BaAsF$_5$ in P-1 / DFT-r2SCAN / Ba RMS displacement per axis at 0 K: 0.040 Å / As RMS displacement per axis at 0 K: 0.044 Å / F RMS displacement per axis at 0 K: 0.072 Å